With r2SCAN+rVV10, we obtain for TcSO6F in P21/c a quadrupole coupling size (S) of 12.1 MHz, a highest NQR line (S) of 6.06 MHz, a field gradient Vzz (F) of 25.1 ×10²¹ V/m² and a field gradient's asymmetry (F) of 0.03.
With r2SCAN meta-GGA, we obtain for Zn4Mg4Ba in P4_2/nmc a quadrupole coupling size (Mg) of 2.21 MHz, a highest NQR line (Mg) of 0.608 MHz, a field gradient Vzz (Zn) of -4.46 ×10²¹ V/m², a field gradient's asymmetry (Zn) of 0.02, a quadrupole coupling size (Zn) of 13.2 MHz and a highest NQR line (Zn) of 3.95 MHz.
With r2SCAN meta-GGA, we obtain for NbSr2RbO5 in Immm a quadrupole coupling size (Sr) of 42.1 MHz, a highest NQR line (Sr) of 6.94 MHz, a field gradient Vzz (Nb) of -8.24 ×10²¹ V/m², a field gradient's asymmetry (Nb) of 0.73, a quadrupole coupling size (Nb) of 63.7 MHz and a highest NQR line (Nb) of 10.2 MHz.
Calculations on ScRuIn in Cmcm with r2SCAN meta-GGA yield a quadrupole coupling size (Ru) of 26.6 MHz, a highest NQR line (Ru) of 7.91 MHz, a field gradient Vzz (In) of -6.96 ×10²¹ V/m², a field gradient's asymmetry (In) of 1, a quadrupole coupling size (In) of 130 MHz and a highest NQR line (In) of 19.8 MHz.
With r2SCAN+rVV10, we obtain for Ba(SCN)Cl·H2O in Pnma a quadrupole coupling size (Cl) of 1.99 MHz and a highest NQR line (Cl) of 0.996 MHz.
Calculations on CuMnTi6 in I4/mmm with r2SCAN meta-GGA yield a quadrupole coupling size (Cu) of 3.25 MHz and a highest NQR line (Cu) of 1.62 MHz.
With r2SCAN meta-GGA, we obtain for CaMgO2 in Pnma a quadrupole coupling size (Mg) of 4.93 MHz and a highest NQR line (Mg) of 1.36 MHz.
Calculations on In2ZnPtBa in P4/nmm with r2SCAN meta-GGA yield a quadrupole coupling size (Zn) of 5.25 MHz and a highest NQR line (Zn) of 1.57 MHz.
Calculations on K2RbIBr4 in C2/c with r2SCAN+rVV10 yield a quadrupole coupling size (I) of 2976 MHz and a highest NQR line (I) of 893 MHz.
With r2SCAN meta-GGA, we obtain for Zn3RuCa in Cmcm a quadrupole coupling size (Ru) of 25.6 MHz and a highest NQR line (Ru) of 7.61 MHz.
With r2SCAN meta-GGA, we obtain for SrAuInGa2 in Imm2 a quadrupole coupling size (In) of 167 MHz and a highest NQR line (In) of 27.8 MHz.
Calculations on PaScMnO6 in P312 with r2SCAN+U yield a quadrupole coupling size (Sc) of 11.6 MHz, a highest NQR line (Sc) of 2.49 MHz, a field gradient Vzz (O) of 6.97 ×10²¹ V/m², a field gradient's asymmetry (O) of 0.39, a quadrupole coupling size (O) of 4.31 MHz and a highest NQR line (O) of 1.26 MHz.
With r2SCAN+rVV10, we obtain for TaCs2I4Br2 in C2/m a quadrupole coupling size (Ta) of 731 MHz, a highest NQR line (Ta) of 157 MHz, a field gradient Vzz (Br) of 14.8 ×10²¹ V/m², a field gradient's asymmetry (Br) of 0.01, a quadrupole coupling size (Br) of 111 MHz and a highest NQR line (Br) of 55.4 MHz.
Calculations on HfVRh4Zn2 in P4/mmm with r2SCAN meta-GGA yield a quadrupole coupling size (V) of 0.517 MHz, a highest NQR line (V) of 0.111 MHz, a field gradient Vzz (Rh) of 0.44 ×10²¹ V/m² and a field gradient's asymmetry (Rh) of 0.85.
With r2SCAN meta-GGA, we obtain for BaSr2CaPt in P4/mmm a quadrupole coupling size (Sr) of 55.6 MHz, a highest NQR line (Sr) of 9.26 MHz, a field gradient Vzz (Ca) of -0.05 ×10²¹ V/m², a field gradient's asymmetry (Ca) of 0.00, a quadrupole coupling size (Ca) of 0.052 MHz and a highest NQR line (Ca) of 0.011 MHz.
Calculations on Sc2Ti2CBi2 in I4/mmm with r2SCAN meta-GGA yield a quadrupole coupling size (Ti) of 62.2 MHz, a highest NQR line (Ti) of 13.3 MHz, a field gradient Vzz (C) of 0.54 ×10²¹ V/m², a field gradient's asymmetry (C) of 0.16, a field gradient Vzz (Bi) of 3.21 ×10²¹ V/m² and a field gradient's asymmetry (Bi) of 0.31.
Calculations on KCuPO4·H2O in P2_1/c with r2SCAN+U yield a quadrupole coupling size (Cu) of 57.1 MHz, a highest NQR line (Cu) of 29.0 MHz, a field gradient Vzz (P) of -3.07 ×10²¹ V/m² and a field gradient's asymmetry (P) of 0.91.
Calculations on Sr2Au3Ga4Bi in P-4m2 with r2SCAN meta-GGA yield a quadrupole coupling size (Bi) of 495 MHz and a highest NQR line (Bi) of 82.5 MHz.
With r2SCAN+rVV10, we obtain for NaCsTe in P4/nmm a quadrupole coupling size (Na) of 0.737 MHz, a highest NQR line (Na) of 0.369 MHz, a field gradient Vzz (Te) of 1.47 ×10²¹ V/m² and a field gradient's asymmetry (Te) of 0.00.
With r2SCAN meta-GGA, we obtain for NbTiB4 in Immm a quadrupole coupling size (Nb) of 28.9 MHz, a highest NQR line (Nb) of 4.79 MHz, a field gradient Vzz (B) of 0.17 ×10²¹ V/m², a field gradient's asymmetry (B) of 0.14, a quadrupole coupling size (B) of 0.167 MHz and a highest NQR line (B) of 0.084 MHz.
Calculations on NbSrO3 in Pnma with r2SCAN meta-GGA yield a quadrupole coupling size (Nb) of 4.34 MHz and a highest NQR line (Nb) of 0.717 MHz.
With r2SCAN+U, we obtain for MnBaF6 in R-3m a quadrupole coupling size (Mn) of 3.12 MHz, a highest NQR line (Mn) of 0.935 MHz, a field gradient Vzz (F) of 13.6 ×10²¹ V/m² and a field gradient's asymmetry (F) of 0.26.
Calculations on Bi2PtSrBa3 in Immm with r2SCAN+rVV10 yield a quadrupole coupling size (Bi) of 228 MHz and a highest NQR line (Bi) of 35.8 MHz.
Calculations on Zn2CeCsBr8 in R-3 with r2SCAN+U yield a quadrupole coupling size (Zn) of 12.6 MHz and a highest NQR line (Zn) of 3.79 MHz.
Calculations on ZrHfC in C2/m with r2SCAN meta-GGA yield a quadrupole coupling size (Zr) of 4.33 MHz and a highest NQR line (Zr) of 1.28 MHz.
Calculations on Ba3LiN in P6_3/mmc with r2SCAN+rVV10 yield a quadrupole coupling size (Ba) of 76.4 MHz, a highest NQR line (Ba) of 39.9 MHz, a field gradient Vzz (N) of -1.15 ×10²¹ V/m², a field gradient's asymmetry (N) of 0.00, a quadrupole coupling size (N) of 0.566 MHz and a highest NQR line (N) of 0.425 MHz.
Calculations on Na2NpI6 in R-3 with r2SCAN+rVV10 yield a quadrupole coupling size (I) of 223 MHz and a highest NQR line (I) of 66.9 MHz.
Calculations on GaRu3Ta2 in P4/mmm with r2SCAN meta-GGA yield a quadrupole coupling size (Ga) of 15.6 MHz and a highest NQR line (Ga) of 7.79 MHz.
Calculations on C17H15ClO2S in P-1 with r2SCAN+rVV10 yield a quadrupole coupling size (Cl) of 69.1 MHz and a highest NQR line (Cl) of 34.6 MHz.
With r2SCAN+rVV10, we obtain for UIBrF in R3m a quadrupole coupling size (Br) of 16.9 MHz, a highest NQR line (Br) of 8.51 MHz, a field gradient Vzz (F) of -5.23 ×10²¹ V/m² and a field gradient's asymmetry (F) of 0.02.
With r2SCAN+rVV10, we obtain for La3Ca2Sb3 in P6_3/mcm a quadrupole coupling size (La) of 32.6 MHz, a highest NQR line (La) of 6.87 MHz, a field gradient Vzz (Sb) of -8.99 ×10²¹ V/m², a field gradient's asymmetry (Sb) of 0.64, a quadrupole coupling size (Sb) of 118 MHz and a highest NQR line (Sb) of 33.1 MHz.
With r2SCAN+U+rVV10, we obtain for MnNa2Br2Cl2 in Cmmm a quadrupole coupling size (Mn) of 4.40 MHz, a highest NQR line (Mn) of 1.24 MHz, a field gradient Vzz (Br) of -6.57 ×10²¹ V/m², a field gradient's asymmetry (Br) of 0.48, a quadrupole coupling size (Br) of 49.1 MHz and a highest NQR line (Br) of 25.4 MHz.